DFT results

r²SCAN gives RuSi (space group Pm-3m) a heat of formation of -0.7 eV per atom. When RuSi (phase not stated) is measured, the formation enthalpy is -84.5 kJ/mol (298 K).